Simulation summary

alpha-AlLuB4
functional: r2SCAN
interband imaginary permittivity ε″ at 3 eV: 11
interband imaginary permittivity ε″ at 5 eV: 9.4

Ba2Cu(BO3)2 (C2/m)
functional: r²SCAN+U
distance to the convex hull: 7 meV per atom
D_calc: 5.05 g/cm3

Pt2NbGa (P63/mmc)
functional: r2SCAN
R(450 nm): 51 %
R(550 nm): 54 %
R(633 nm): 53 %
R(650 nm): 52 %

ZrZn11Ga (C2/m)
functional: r2SCAN
closest Zn–Zn contact distance: 2.51 Å
distance between the nearest zinc and gallium atoms: 2.55 Å
distance between the nearest zirconium and zinc atoms: 3.03 Å